Computed values

According to ωB97M-V/C-PCM//B3LYP-D4, the Ga–O bond-breaking step in the wet etching of Ga2O3 (modeled by the Ga(OH)2(H2O)-OGa(OH)2(H2O) cluster) by CH3COOH(aq) (3 additional explicit waters, etchant concentration 1 mol/L, via initial coordination of the entering group to the metal) (remark: this method missed its lab check; includes the metal's uptake of water; the metal may hold too few waters; forms with a further bridge, which can be much lower, were left out) has a relative Gibbs energy ΔG of the intermediate (bond uncleaved, incoming non-water group bound to the metal, 25 °C, separated reactants as zero) of -44.2 kJ/mol and a Gibbs free energy of the product complex relative to the separated reactants at 25 °C of -12.8 kJ/mol.